DFT results

With r2SCAN, we obtain for Cu2ZnSnS4 [P-42m] an averaged Cu self-IFC of 62 N/m, an averaged Zn self-IFC of 102 N/m, an averaged Sn self-IFC of 204 N/m and an averaged S self-IFC of 147 N/m.

With r²SCAN+rVV10, we obtain for MgSiS₃ [P2₁/m] an averaged Mg self-IFC of 94 N/m, an averaged Si self-IFC of 295 N/m and an averaged S self-IFC of 155 N/m.

With r²SCAN+rVV10, we obtain for potassium acid carbonate [P2₁/c] an averaged K self-IFC of 49 N/m, an averaged H self-IFC of 205 N/m, an averaged C self-IFC of 917 N/m and an averaged O self-IFC of 444 N/m.

With r2SCAN, we obtain for KSCN [Pbcm] an averaged K self-IFC of 27 N/m, an averaged C self-IFC of 744 N/m, an averaged N self-IFC of 561 N/m and an averaged S self-IFC of 219 N/m.

Calculations on potassium metathiosilicate [C2/m] with r²SCAN+rVV10 yield an averaged K self-IFC of 30 N/m, an averaged Si self-IFC of 312 N/m and an averaged S self-IFC of 137 N/m.

With r²SCAN+U, we obtain for Ba₃Fe₂SnO₉ [P-3m1] an averaged Ba self-IFC of 127 N/m, an averaged Fe self-IFC of 211 N/m, an averaged Sn self-IFC of 343 N/m and an averaged O self-IFC of 119 N/m.

Calculations on In₆MoO₁₂ [R-3] with r2SCAN yield an averaged In self-IFC of 252 N/m, an averaged Mo self-IFC of 456 N/m and an averaged O self-IFC of 196 N/m.

With r2SCAN, we obtain for LiNbO3-type lithium metatantalate an averaged Li self-IFC of 49 N/m, an averaged Ta self-IFC of 521 N/m and an averaged O self-IFC of 232 N/m.

Calculations on BaFe2As2 [I4/mmm] with r2SCAN yield an averaged Ba self-IFC of 52 N/m, an averaged Fe self-IFC of 126 N/m and an averaged As self-IFC of 132 N/m.

With r2SCAN, we obtain for CoPdP [P4/nmm] an averaged Co self-IFC of 246 N/m, an averaged Pd self-IFC of 96 N/m and an averaged P self-IFC of 218 N/m.

Calculations on Be2C [Fm-3m] with r2SCAN yield an averaged Be self-IFC of 211 N/m and an averaged C self-IFC of 324 N/m.

With r²SCAN+rVV10, we obtain for Ba₃BAsS₇ [Pnma] an averaged Ba self-IFC of 61 N/m, an averaged B self-IFC of 291 N/m, an averaged As self-IFC of 342 N/m and an averaged S self-IFC of 132 N/m.

Calculations on BaAu₂GeS₄ [C222₁] with r2SCAN yield an averaged Ba self-IFC of 45 N/m, an averaged Au self-IFC of 123 N/m, an averaged Ge self-IFC of 240 N/m and an averaged S self-IFC of 140 N/m.

Calculations on S₄I₂O₁₅ [P1] with r²SCAN+rVV10 yield an averaged S self-IFC of 1184 N/m, an averaged I self-IFC of 243 N/m and an averaged O self-IFC of 359 N/m.

With r²SCAN+U+rVV10, we obtain for In₂CrTiF₈ [P-1] an averaged In self-IFC of 42 N/m, an averaged Cr self-IFC of 432 N/m, an averaged Ti self-IFC of 339 N/m and an averaged F self-IFC of 113 N/m.

With r²SCAN+rVV10, we obtain for Pt2CrSe6 [C2/m] an averaged Pt self-IFC of 269 N/m, an averaged Cr self-IFC of 139 N/m and an averaged Se self-IFC of 135 N/m.

Calculations on phase III nitrate of potash with r2SCAN yield an averaged K self-IFC of 39 N/m, an averaged N self-IFC of 939 N/m and an averaged O self-IFC of 370 N/m.

With r2SCAN, we obtain for MnAl2Se3S [P1] an averaged Mn self-IFC of 101 N/m, an averaged Al self-IFC of 179 N/m, an averaged Se self-IFC of 134 N/m and an averaged S self-IFC of 144 N/m.

With r2SCAN, we obtain for Cd4BeS5 [I-4] an averaged Cd self-IFC of 97 N/m, an averaged Be self-IFC of 112 N/m and an averaged S self-IFC of 136 N/m.

With r²SCAN+U, we obtain for GdMnGe2O7 [Cmme] an averaged Gd self-IFC of 238 N/m, an averaged Mn self-IFC of 313 N/m, an averaged Ge self-IFC of 525 N/m and an averaged O self-IFC of 254 N/m.

Calculations on KLaSi(CN₂)₄ [P2₁2₁2] with r2SCAN yield an averaged K self-IFC of 28 N/m, an averaged La self-IFC of 182 N/m, an averaged Si self-IFC of 608 N/m, an averaged C self-IFC of 920 N/m and an averaged N self-IFC of 555 N/m.

Calculations on WO2F2 [Cmcm] with r²SCAN+rVV10 yield an averaged W self-IFC of 894 N/m, an averaged O self-IFC of 321 N/m and an averaged F self-IFC of 193 N/m.

Calculations on CaCuAs₂O₇ [P2₁/c] with r2SCAN yield an averaged Ca self-IFC of 105 N/m, an averaged Cu self-IFC of 208 N/m, an averaged As self-IFC of 769 N/m and an averaged O self-IFC of 272 N/m.

Calculations on α-PbBiVO₅ with r2SCAN yield an averaged Pb self-IFC of 79 N/m, an averaged Bi self-IFC of 209 N/m, an averaged V self-IFC of 774 N/m and an averaged O self-IFC of 193 N/m.